Computed values

At the r2SCAN meta-GGA level, PtErAs [P63/mmc, #194] (remark: 4f levels left out) shows a theoretical band gap of 0.00 eV. At the r2SCAN meta-GGA level, Sc6Si2BiSe3 [C2/m] shows a field gradient Vzz (Si) of -0.46 ×10²¹ V/m², a field gradient's asymmetry (Si) of 0.00, a field gradient Vzz (Bi) of -4.06 ×10²¹ V/m², a field gradient's asymmetry (Bi) of 0.51, a quadrupole coupling size (Bi) of 41.4 MHz and a highest NQR line (Bi) of 6.76 MHz.